Computed values

single Mo adatom at a close-packed step on Mo(110) with Ge in every other edge site; r²SCAN+rVV10 (remark: this method missed its lab check on barriers; the adatom is metastable, as it's lower once it enters or rearranges the surface; a lower route may have been missed; the slab's magnetism may be an artefact; the added element's arrangement is assumed); descent saddle-point energy for the exchange mechanism, relative to the upper-edge adsorption site: 0.511 eV
a single Ir adatom at a B step (with a triangular microfacet), with Sn in every second site of its edge, of Ir(111); r²SCAN+rVV10 (remark: this method missed its lab check on barriers; the search for paths was incomplete; the adatom is metastable, as it's lower once it enters or rearranges the surface; a saddle lies slightly off the traced path; the program warned about an electronic state; the added element's arrangement is assumed); descent saddle-point energy for the exchange mechanism, relative to the upper-edge adsorption site: 0.306 eV; additional step-edge barrier for exchange descent, taken as descent saddle energy minus terrace saddle energy: 0.004 eV